Calculated properties

At the DFT (PBE) level, BC2N (P222_1) ((010)-plane biaxial strain: -2.4%) shows a lowest zone-center optical phonon frequency (negative if imaginary) of 697.8 cm⁻¹ and a mean high-frequency relative permittivity of 5.589.

At the DFT (PBEsol) level, white tin (elemental tin) shows a lowest zone-center optical phonon frequency (negative if imaginary) of 47.68 cm⁻¹.

According to DFT (PBEsol), PTaO4 (Cmmm) (+3% uniaxial strain along [010]) has a lowest zone-center optical phonon frequency (negative if imaginary) of 167.9 cm⁻¹.

According to MACE-MPA-0 (machine-learned potential), titanium orthosilicate (F-43m) has a lowest zone-center optical phonon frequency (negative if imaginary) of -57.95 cm⁻¹.